bare W(110) surface, ordered monolayer of the carboxylic acid C8H8O2 (R-COOH → RCOO* + ½ H2, R = benzyl), packing density 3.54 molecules/nm², 1 per supercell by rev-vdW-DF2 (remark: this kind of calculation missed its lab check; such changes were mostly too negative) => change in work function after coating (Δφ) -1.73 eV
bare TiN(100), ordered monolayer of the thiol C7H8S (R-SH → RS* + ½ H2, R = benzyl), 4.48 molecules per nm², 2 per cell by rev-vdW-DF2 (remark: this kind of calculation missed its lab check; such changes were mostly too negative) => change in work function after coating (Δφ) 1.17 eV
bare RuO2(110), ordered monolayer of C6H6O (R-OH → RO* + H*, R = phenyl, H* on a surface anion), 2.55 molecules per nm², 1 per cell by optB88-vdW on rev-vdW-DF2 geometries (remark: this kind of calculation missed its lab check; r2SCAN+rVV10's magnetism here may be an artefact; such changes were mostly too negative; noisy by about 0.05 eV; without spin, though the layer may be magnetic) => change in work function after coating (Δφ) -0.79 eV
anatase-type TiO2 with a clean exposed (101) plane, ordered monolayer of the phosphonic acid C11H23O3P (R-PO(OH)2 → RPO3H* + H*, R = undec-10-enyl, H* on a surface anion), packing density 3.45 molecules/nm², 2 per supercell by rev-vdW-DF2 (remark: this kind of calculation missed its lab check; such changes were mostly too negative) => vacuum level shift ΔE_vac on coating, excluding band bending -0.92 eV
clean NiAl(110), ordered monolayer of the phosphonic acid C6H7O3P (R-PO(OH)2 → RPO3* + H2, R = phenyl), packing density 4.33 molecules/nm², 2 per supercell by optB88-vdW on rev-vdW-DF2 geometries (remark: this kind of calculation missed its lab check; such changes were mostly too negative; noisy by about 0.05 eV) => change in work function after coating (Δφ) -2.12 eV
bare AlN(10-10), ordered monolayer of the alcohol C18H38O (R-OH → RO* + H*, R = octadecyl, H* on a surface anion), 2.59 molecules per nm², 2 per cell by r2SCAN+rVV10 on rev-vdW-DF2 geometries (remark: this kind of calculation missed its lab check; such changes were mostly too negative) => vacuum level shift ΔE_vac on coating, excluding band bending -0.21 eV
clean Cu2O(111), ordered monolayer of the carboxylic acid C8H8O2 (R-COOH → RCOO* + H*, R = benzyl, H* on a surface anion), packing density 4.84 molecules/nm², 3 per supercell by optB88-vdW on rev-vdW-DF2 geometries (remark: this kind of calculation missed its lab check; such changes were mostly too negative; a non-stoichiometric surface may be more stable; not every molecule is bonded to the surface; protons moved, so the layer isn't quite the equation's product; includes a rearrangement of the surface) => vacuum level shift ΔE_vac on coating, excluding band bending -1.22 eV
bare β-Ga2O3(010), ordered monolayer of the amine C12H27N (R-NH2 → RNH2*, R = dodecyl), packing density 1.46 molecules/nm², 1 per supercell by rev-vdW-DF2 (remark: this kind of calculation missed its lab check; such changes were mostly too negative) => vacuum level shift ΔE_vac on coating, excluding band bending -0.93 eV
bare tetragonal SrTiO3(001), SrO-ended, ordered monolayer of the sulfonic acid C4H10O3S (R-SO3H → RSO3* + H*, R = butyl, H* on a surface anion), 3.3 molecules per nm², 1 per cell by BEEF-vdW on rev-vdW-DF2 geometries (remark: this kind of calculation missed its lab check; such changes were mostly too negative) => vacuum level shift ΔE_vac on coating, excluding band bending 1.22 eV
bare Pt(111) surface, ordered monolayer of the alkyne C10H18 (R-C≡CH → RCC* + ½ H2, R = octyl), packing density 4.28 molecules/nm², 2 per supercell by rev-vdW-DF2 (remark: this kind of calculation missed its lab check; such changes were mostly too negative) => change in work function after coating (Δφ) -2.52 eV
clean MgO(100), ordered monolayer of the thiol C8H18S (R-SH → RS* + H*, R = octyl, H* on a surface anion), packing density 4.55 molecules/nm², 2 per supercell by rev-vdW-DF2 (remark: this kind of calculation missed its lab check; such changes were mostly too negative; protons moved, so the layer isn't quite the equation's product) => vacuum level shift ΔE_vac on coating, excluding band bending 0.69 eV
bare Cu(110), ordered monolayer of the amine C6H7N (R-NH2 → RNH2*, R = phenyl), 3.19 molecules per nm², 2 per cell by optB88-vdW on rev-vdW-DF2 geometries (remark: this kind of calculation missed its lab check; such changes were mostly too negative; noisy by about 0.05 eV; a thicker slab binds a little more weakly) => change in work function after coating (Δφ) -1.56 eV
bare Ru(0001) surface, ordered monolayer of the thiol C6HF5S (R-SH → RS* + ½ H2, R = pentafluorophenyl), packing density 3.17 molecules/nm², 2 per supercell by BEEF-vdW on rev-vdW-DF2 geometries (remark: this kind of calculation missed its lab check; such changes were mostly too negative; a ring has leant over, and binds through its carbons) => change in work function after coating (Δφ) 0.40 eV
bare Ag(111) surface, ordered monolayer of the thiol C7H8S (R-SH → RS* + ½ H2, R = benzyl), packing density 3.97 molecules/nm², 2 per supercell by rev-vdW-DF2 (remark: this kind of calculation missed its lab check; without the metal adatoms that real thiolates bind; such changes were mostly too negative) => change in work function after coating (Δφ) -0.63 eV
bare rutile GeO2(110), ordered monolayer of the alcohol C18H38O (R-OH → RO* + H*, R = octadecyl, H* on a surface anion), 4.2 molecules per nm², 3 per cell by rev-vdW-DF2 (remark: this kind of calculation missed its lab check; sensitive to the slab's thickness; such changes were mostly too negative; protons moved, so the layer isn't quite the equation's product) => vacuum level shift ΔE_vac on coating, excluding band bending -2.24 eV
bare Ir(111), ordered monolayer of the thiol C6H5F9S (R-SH → RS* + ½ H2, R = 1H,1H,2H,2H-perfluorohexyl), 2.24 molecules per nm², 1 per cell by optB88-vdW on rev-vdW-DF2 geometries (remark: this kind of calculation missed its lab check; such changes were mostly too negative; noisy by about 0.05 eV) => change in work function after coating (Δφ) -0.46 eV
clean TiC(100), ordered monolayer of the phosphonic acid C12H27O3P (R-PO(OH)2 → RPO3H* + ½ H2, R = dodecyl), packing density 4.29 molecules/nm², 2 per supercell by BEEF-vdW on rev-vdW-DF2 geometries (remark: this kind of calculation missed its lab check; such changes were mostly too negative) => change in work function after coating (Δφ) -0.12 eV
bare Nb(110) surface, ordered monolayer of the thiol C12H26S (R-SH → RS* + ½ H2, R = dodecyl), packing density 3.72 molecules/nm², 2 per supercell by optB88-vdW on rev-vdW-DF2 geometries (remark: this kind of calculation missed its lab check; such changes were mostly too negative; noisy by about 0.05 eV) => change in work function after coating (Δφ) -1.87 eV
4H-SiC(0001), with one OH on each top Si atom, ordered monolayer of the aminosilane C16H21NSi (O-H* + R-SiMe2(NMe2) → O-SiMe2R* + HNMe2, R = biphenyl-4-yl), 3.05 molecules per nm², 2 per cell by BEEF-vdW on rev-vdW-DF2 geometries (remark: this kind of calculation missed its lab check; on the hexagonally stacked one of this polytype's two terraces; such changes were mostly too negative; the uncoated slab has two close forms, which differ in work function) => vacuum level shift ΔE_vac on coating, excluding band bending -0.27 eV
bare rutile SnO2(110), ordered monolayer of the carboxylic acid C8H8O2 (R-COOH → RCOO* + H*, R = benzyl, H* on a surface anion), 2.33 molecules per nm², 1 per cell by BEEF-vdW on rev-vdW-DF2 geometries (remark: this kind of calculation missed its lab check; sensitive to the slab's thickness; such changes were mostly too negative) => vacuum level shift ΔE_vac on coating, excluding band bending -2.14 eV
clean GaN(10-10), ordered monolayer of the phosphonic acid C11H25O4P (R-PO(OH)2 → RPO3H* + H*, R = 11-hydroxyundecyl, H* on a surface anion), packing density 4.06 molecules/nm², 2 per supercell by r2SCAN+rVV10 on rev-vdW-DF2 geometries (remark: this kind of calculation missed its lab check; such changes were mostly too negative; protons moved, so the layer isn't quite the equation's product) => vacuum level shift ΔE_vac on coating, excluding band bending 1.52 eV
bare Rh(111), ordered monolayer of the carboxylic acid C7H6O2 (R-COOH → RCOO* + ½ H2, R = phenyl), 4.02 molecules per nm², 2 per cell by r2SCAN+rVV10 on rev-vdW-DF2 geometries (remark: this kind of calculation missed its lab check; such changes were mostly too negative) => change in work function after coating (Δφ) -1.62 eV
bare Au(111), ordered monolayer of the sulfonic acid C4H10O3S (R-SO3H → RSO3* + ½ H2, R = butyl), 3.43 molecules per nm², 1 per cell by r2SCAN+rVV10 on rev-vdW-DF2 geometries (remark: this kind of calculation missed its lab check; such changes were mostly too negative; without the herringbone reconstruction) => change in work function after coating (Δφ) 0.91 eV
bare wurtzite ZnO(10-10), ordered monolayer of the alcohol C4H10O (R-OH → RO* + H*, R = butyl, H* on a surface anion), 3.98 molecules per nm², 2 per cell by rev-vdW-DF2 (remark: this kind of calculation missed its lab check; such changes were mostly too negative; protons moved, so the layer isn't quite the equation's product) => vacuum level shift ΔE_vac on coating, excluding band bending -0.98 eV
bare Ni(111), ordered monolayer of C6H6O (R-OH → RO* + ½ H2, R = phenyl), 4.81 molecules per nm², 2 per cell by rev-vdW-DF2 (remark: this kind of calculation missed its lab check; such changes were mostly too negative) => change in work function after coating (Δφ) -1.43 eV
bare Ta(110) surface, ordered monolayer of the alcohol C8H18O (R-OH → RO* + ½ H2, R = octyl), packing density 3.72 molecules/nm², 2 per supercell by r2SCAN+rVV10 on rev-vdW-DF2 geometries (remark: this kind of calculation missed its lab check; such changes were mostly too negative) => change in work function after coating (Δφ) -2.19 eV
bare hexagonal La2O3(0001), ordered monolayer of the amine C10H6F17N (R-NH2 → RNH2*, R = 1H,1H,2H,2H-perfluorodecyl), 2.99 molecules per nm², 2 per cell by optB88-vdW on rev-vdW-DF2 geometries (remark: this kind of calculation missed its lab check; such changes were mostly too negative) => vacuum level shift ΔE_vac on coating, excluding band bending -0.23 eV
bare Al(111) surface, ordered monolayer of the thiol C4H10S (R-SH → RS* + ½ H2, R = butyl), packing density 4.84 molecules/nm², 1 per supercell by rev-vdW-DF2 (remark: this kind of calculation missed its lab check; such changes were mostly too negative; a thicker slab binds a little more weakly) => change in work function after coating (Δφ) -0.97 eV
Si(111), with one H on each top Si atom, ordered monolayer of the alkene C13H24 (Si-H* + R-CH=CH2 → Si-CH2CH2R*, R = undec-10-enyl), 3.91 molecules per nm², 2 per cell by optB88-vdW on rev-vdW-DF2 geometries (remark: this kind of calculation missed its lab check; such changes were mostly too negative) => vacuum level shift ΔE_vac on coating, excluding band bending -0.50 eV
bare monoclinic ZrO2(001), ordered monolayer of the thiol C10H5F17S (R-SH → RS* + H*, R = 1H,1H,2H,2H-perfluorodecyl, H* on a surface anion), 2.48 molecules per nm², 2 per cell by BEEF-vdW on rev-vdW-DF2 geometries (remark: this kind of calculation missed its lab check; such changes were mostly too negative; the surface may rebuild to a lower form; includes a rearrangement of the surface) => vacuum level shift ΔE_vac on coating, excluding band bending 0.44 eV
bare Pd(111), ordered monolayer of the phosphonic acid C18H39O3P (R-PO(OH)2 → RPO3H* + ½ H2, R = octadecyl), 5.09 molecules per nm², 1 per cell by optB88-vdW on rev-vdW-DF2 geometries (remark: this kind of calculation missed its lab check; r2SCAN+rVV10's magnetism here may be an artefact; such changes were mostly too negative; noisy by about 0.05 eV) => change in work function after coating (Δφ) -1.65 eV
clean RuAl(110), ordered monolayer of the amine C10H6F17N (R-NH2 → RNH2*, R = 1H,1H,2H,2H-perfluorodecyl), packing density 3.19 molecules/nm², 2 per supercell by BEEF-vdW on rev-vdW-DF2 geometries (remark: this kind of calculation missed its lab check; r2SCAN+rVV10's magnetism here may be an artefact; such changes were mostly too negative) => change in work function after coating (Δφ) -1.00 eV